Computed values

## rock-salt MnN (Fm-3m), dilute O solute
DFT-r2SCAN results
N-site substitutional solution enthalpy of O: -2.96 eV
N-site substitutional solution enthalpy of O at solute saturation: 0.27 eV
volume change per O atom substituting for N: 2.9 Å^3